r2SCAN+rVV10 gives RbBiMnTe₃ (space group P2₁/m, #11) a mean electron effective mass of 0.56 m_e.
r2SCAN meta-GGA predicts that ScPd₆Sb (space group P4/mmm, #123) has a states at Fermi level with spin-orbit coupling of 0.30 per eV per atom.
r2SCAN meta-GGA predicts that YRhSb₂ (space group P4/nmm, #129) has an interband ε2 (0.5 eV) of 87, an interband ε2 (0.75 eV) of 59, an interband ε2 (1 eV) of 46, an interband ε2 (1.25 eV) of 27, an interband ε2 (1.5 eV) of 19 and an interband ε2 (2 eV) of 12.
r2SCAN+U gives Ce₅C₂Cl₉ (space group P1̄, #2) a formation energy of -2.2 eV/atom.